Computed values

crystal	symmetry	case	functional	B0 [GPa]
TaMnO₂F₄	P4/mmm	superlattice period 1 + 1	PET-OMat-S (machine-learned potential)	115
Rb₂CuAuC₄	P4/mmm	superlattice period 1 + 1	PET-MAD-S 1.6 (machine-learned potential)	33
Ru₂CuAl₂	I4mm	-	PET-OMat-S (machine-learned potential)	176
CoIr2PdSi4	Pm	-	SevenNet-l3i5 (machine-learned potential)	169
USTe	P4/nmm	-	SevenNet-l3i5 (machine-learned potential)	72
ordered V₂CSn₀.₅Ge₀.₅	P-3m1	superlattice period 2 + 2	GGA-PBEsol	182
AlAg	P-3m1	superlattice period 2 + 2	LDA	108
Ba₂LiCuAs₂	C2/m	superlattice period 1 + 1	PET-MAD-S 1.6 (machine-learned potential)	35
MoWAl10	P321	2 + 2 superlattice	GGA-PBEsol	130
HfFeIr₂Co₂Al₂	P-4m2	-	MACE-MPA-0 (machine-learned potential)	209
Ta₄W₂TiAl	P4/mmm	superlattice period 1 + 1	PET-OMat-S (machine-learned potential)	184
HfRuSi	P-6m2	-	MACE-MPA-0 (machine-learned potential)	162